Simulation summary

Crystal & System & Method & Remark & C_Q (e²qQ/h) of ¹⁷O [MHz] \\
\hline
amorphous In-Ga-Zn oxide (In:Ga:Zn = 2:3:1) & O atom (bonded to 2 In and 2 Ga; 3.83 Å from the defect) at interstitial H (charge +1; as a hydroxyl; nearest metals Ga at 2.4 Å, Ga at 2.6 Å, In at 2.7 Å, Ga at 2.8 Å and Ga at 3.0 Å) & HSE06 on r2SCAN geometries & such values missed their lab check; a learned potential made the glass & 2.92 \\
amorphous indium zinc oxide with an atomic In:Zn ratio of 1:2 & O atom (bonded to 4 Zn at 1.95 to 2.01 Å), quenched, defect-free, sample ID 7 & r2SCAN with semicore states & such values missed their lab check; a learned potential made the glass & 2.66 \\